Calculated properties

Crystal; Space group; Method; Result
TlYO3; R-3, #148; DFT-r2SCAN; "nearest-neighbour Tl–O distance 2.22 Å; nearest-neighbour Y–O distance 2.23 Å"
MnFeGe; P-3m1, #164; DFT-r2SCAN; "nearest-neighbour Fe–Ge distance 2.41 Å; nearest-neighbour Mn–Fe distance 2.62 Å; Mn–Mn nearest-neighbor distance 2.66 Å"
CaCrGe2O6; P2_1/c, #14; r²SCAN+U; "nearest-neighbour Ge–O distance 1.71 Å; nearest-neighbour Cr–O distance 2.01 Å; nearest-neighbour Ca–O distance 2.34 Å"
SrSc2Te4; Cmcm, #63; r²SCAN+rVV10; "nearest-neighbour Sc–Te distance 2.84 Å; nearest-neighbour Sr–Te distance 3.24 Å"
TlCa2PuBr8; P2/m, #10; r²SCAN+U; "nearest-neighbour Ca–Br distance 2.86 Å; nearest-neighbour Pu–Br distance 2.86 Å; nearest-neighbour Tl–Br distance 3.20 Å"
SmGa6; P4/nbm, #125; DFT-r2SCAN; "Ga–Ga nearest-neighbor distance 2.43 Å; nearest-neighbour Sm–Ga distance 3.11 Å"
Tl2MgNpSe4; P2/m; r²SCAN+rVV10; "nearest-neighbour Mg–Se distance 2.79 Å; nearest-neighbour Np–Se distance 2.79 Å; nearest-neighbour Tl–Se distance 3.25 Å"
Li5YS4; Immm, #71; DFT-r2SCAN; "nearest-neighbour Li–S distance 2.42 Å; nearest-neighbour Y–S distance 2.70 Å"
La2GeSi; Cmc2_1, #36; DFT-r2SCAN; "nearest-neighbour Ge–Si distance 2.54 Å; nearest-neighbour La–Si distance 3.16 Å"
Ca2AgPuO6; C2/m, #12; DFT-r2SCAN; "nearest-neighbour Pu–O distance 1.95 Å; nearest-neighbour Ag–O distance 2.27 Å; nearest-neighbour Ca–O distance 2.29 Å"
AlI3Cl4; Pmn21; r²SCAN+rVV10; "nearest-neighbour Al–Cl distance 2.10 Å; I–I nearest-neighbor distance 2.74 Å"
C6H4AgN5; P-1, #2; r²SCAN+rVV10; "nearest-neighbour C–H distance 1.08 Å; N–N nearest-neighbor distance 1.32 Å; nearest-neighbour C–N distance 1.33 Å; C–C nearest-neighbor distance 1.39 Å; nearest-neighbour Ag–N distance 2.23 Å"
TiWCo4; F-43m; DFT-r2SCAN; "Co–Co nearest-neighbor distance 2.35 Å; nearest-neighbour Ti–Co distance 2.76 Å; nearest-neighbour W–Co distance 2.76 Å"
Hf3NiZn2Al3; P-62m, #189; DFT-r2SCAN; "nearest-neighbour Ni–Al distance 2.53 Å; nearest-neighbour Zn–Al distance 2.54 Å; nearest-neighbour Hf–Ni distance 2.67 Å"
YMgRhPd; F-43m, #216; DFT-r2SCAN; "nearest-neighbour Mg–Rh distance 2.87 Å; nearest-neighbour Y–Pd distance 2.87 Å; nearest-neighbour Y–Rh distance 2.87 Å"
YMg14Sn; Amm2, #38; DFT-r2SCAN; "Mg–Mg nearest-neighbor distance 3.11 Å; nearest-neighbour Mg–Sn distance 3.15 Å; nearest-neighbour Y–Sn distance 3.16 Å"
Sr4Zn3Si; Pmm2; DFT-r2SCAN; "Zn–Zn nearest-neighbor distance 2.54 Å; nearest-neighbour Zn–Si distance 2.59 Å; nearest-neighbour Sr–Zn distance 3.24 Å; nearest-neighbour Sr–Si distance 3.32 Å"
Ba2AgZn2; Amm2, #38; DFT-r2SCAN; "nearest-neighbour Ag–Zn distance 2.64 Å; nearest-neighbour Ba–Ag distance 3.41 Å; nearest-neighbour Ba–Zn distance 3.42 Å"
Pb4O(BO3)(PO4); P21/c; DFT-r2SCAN; "nearest-neighbour B–O distance 1.37 Å; nearest-neighbour P–O distance 1.54 Å; nearest-neighbour Pb–O distance 2.24 Å"
Ti2NbIr; Fm-3m, #225; DFT-r2SCAN; "nearest-neighbour Ti–Ir distance 2.73 Å; nearest-neighbour Ti–Nb distance 2.73 Å"
Hf2RhGe2; P4/mbm; DFT-r2SCAN; "nearest-neighbour Rh–Ge distance 2.48 Å; nearest-neighbour Hf–Ge distance 2.72 Å"
V4GaAl; Cmmm, #65; DFT-r2SCAN; "V–V nearest-neighbor distance 2.52 Å; nearest-neighbour V–Al distance 2.69 Å; nearest-neighbour V–Ga distance 2.69 Å"
TiPdAuIn; F-43m, #216; DFT-r2SCAN; "nearest-neighbour Pd–In distance 2.82 Å; nearest-neighbour Ti–Au distance 2.82 Å"
K2CdHBr5; Cmc2_1, #36; r²SCAN+rVV10; "nearest-neighbour H–Br distance 1.45 Å; nearest-neighbour Cd–Br distance 2.67 Å; nearest-neighbour K–Br distance 3.19 Å"
BaPt2SnSb; P2_1/m, #11; DFT-r2SCAN; "nearest-neighbour Pt–Sb distance 2.69 Å; nearest-neighbour Pt–Sn distance 2.71 Å; nearest-neighbour Ba–Pt distance 3.30 Å"
Ni3InSnS2; R-3m, #166; DFT-r2SCAN; "nearest-neighbour Ni–S distance 2.15 Å; nearest-neighbour Ni–Sn distance 2.71 Å; nearest-neighbour Ni–In distance 2.73 Å"
PdTiTeO6; P-31c, #163; DFT-r2SCAN; "nearest-neighbour Te–O distance 1.93 Å; nearest-neighbour Ti–O distance 1.97 Å; nearest-neighbour Pd–O distance 2.26 Å"
HfZr2Au; P4/mmm, #123; DFT-r2SCAN; "nearest-neighbour Zr–Au distance 2.99 Å; nearest-neighbour Hf–Zr distance 3.15 Å"
Y3CoSi3; C2/m, #12; DFT-r2SCAN; "nearest-neighbour Co–Si distance 2.35 Å; Si–Si nearest-neighbor distance 2.49 Å; nearest-neighbour Y–Si distance 2.88 Å"
D023 Cu3Zn; I4/mmm; DFT-r2SCAN; "Cu–Cu nearest-neighbor distance 2.55 Å; nearest-neighbour Cu–Zn distance 2.55 Å"
Ti4BTe2; I4/m; DFT-r2SCAN; "B–B nearest-neighbor distance 1.84 Å; nearest-neighbour Ti–B distance 2.32 Å; nearest-neighbour Ti–Te distance 2.83 Å"
TiP2O7; P2_1/c, #14; DFT-r2SCAN; "nearest-neighbour P–O distance 1.51 Å; nearest-neighbour Ti–O distance 1.91 Å"